DFT results

compound, space group, case, method, remark, surface energy γ [J/m2]
Mn3Co4Al, I4/mmm, (211) surface, r²SCAN, -, 2.40
Ga₁₅SbN₁₆, Im-3m, (111) facet, r²SCAN, perhaps lowered by a distortion, 0.73
Mn5Ga, Cmmm, (111) surface, r²SCAN, -, 1.66
Hf₁₄ZrReO₃₂, P1, (01-1) facet, r²SCAN, -, 1.64
chalcostibite copper antimony disulphide, -, (013) facet, r²SCAN, -, 0.29
HfMoGe, Pnma, (001) facet, r²SCAN, -, 2.30
Zr₃NbO, Pm-3m, (110) facet, r²SCAN, -, 1.93
La2Pd5Cu5, Cmmm, (010) surface, r²SCAN, -, 1.51